LDA against the same mixture predicts that hexagonal InNi$_{2}$ (compare: mixture) has a ΔE$_{LDA}$ vs. competing-phase mixture of 96 meV atom⁻¹.
HSE06 with charge correction, and PBE+U band edges corrected to HSE06 predicts that Sr paired with O in Al$_{18}$Ga$_{18}$N$_{36}$ has a defect level position above E$_{v}$ of 0.8940 eV.